GGA-PBEsol gives AgS₂Sb (space group P2/c) a shear modulus (VRH average) of 16.43 GPa, a Young's modulus E in the Hill approximation of 44.50 GPa, a VRH Poisson's ratio of 0.354, a polycrystalline longitudinal elastic wave velocity v_l of 3.523 km s⁻¹, a shear sound speed (polycrystalline) of 1.673 km s⁻¹ and a Debye temperature derived from elastic moduli of 203.8 K. GGA-PBEsol predicts that In substituting for Cd in CdHg3STe3 (space group Amm2) (1 in 4) has an energy of substitution of 0.47 eV. HSE gives the (100) surface of Au₂Se₄SiSr (space group I222) (film thickness 6.6 Å) a computed E_g of 3.31 eV. PET-OMat-S (machine-learned potential) predicts that ZrIn₂Al intermetallic (space group I4/mmm) has a shear modulus (VRH average) of 58.44 GPa, a Young's modulus E in the Hill approximation of 142.2 GPa, an elastic constant C11 of 149.7 GPa, an elastic constant C12 of 71.20 GPa, an elastic constant C13 of 37.06 GPa and an elastic constant C33 of 163.1 GPa. GGA-PBEsol predicts that the point defect Mn(Sc) in scandium carbide (Sc₄C₃) (space group I4̄3d) (1 in every 16 substituted) has a total magnetization of the cell of 1.927 Bohr magnetons and a maximum atom-resolved spin moment of 1.193 Bohr magnetons. r2SCAN+SOC gives the (010) surface of TaW₂Mo intermetallic (space group Imm2) (film thickness 4.5 Å) a DOS near E_F (about ±0.2 eV) of 1.081 states/eV per atom. sX-LDA gives the (110) surface of Cl₃IPdRb₂ (space group Amm2) (film thickness 6.2 Å) an ionization potential (IP) of 6.30 eV. GGA-PBEsol gives the (100) surface of barium uranium telluride (BaUTe₄) (space group C2/m) (film thickness 12.3 Å) a DOS near E_F (about ±0.2 eV) of 1.237 states/eV per atom and a spin polarization ratio near the Fermi energy of 89.51 %. PET-MAD-S 1.6 (machine-learned potential) predicts that lithium strontium antimonide (LiSrSb) (space group P4/nmm) has an elastic constant C44 of 33.36 GPa, a VRH Poisson's ratio of 0.192, a polycrystalline longitudinal elastic wave velocity v_l of 4.079 km s⁻¹, a shear sound speed (polycrystalline) of 2.518 km s⁻¹ and a Debye temperature derived from elastic moduli of 273.2 K. r2SCAN+SOC predicts that the (100) surface of titanium niobium antimonide (TiNbSb) (space group P4/nmm) (film thickness 8.8 Å) has a DOS near E_F (about ±0.2 eV) of 0.891 states/eV per atom. HISS gives the neutral point defect V(P) (site 3 of 4) in ordered AlP₀.₈Sb₀.₂ (space group Cm) (supercell of 50 atoms) a computed largest energy gap near the Fermi level of 0.848 eV, a computed gap between the highest occupied and lowest unoccupied levels of 0.848 eV, a total magnetization of the cell of 1 Bohr magnetons and a maximum atom-resolved spin moment of 0.127 Bohr magnetons. WC predicts that GeHgSe (space group P3m1) has a DOS near E_F (about ±0.2 eV) of 0.244 states/eV per atom and an average Fermi velocity of 7.713 10⁵ m/s.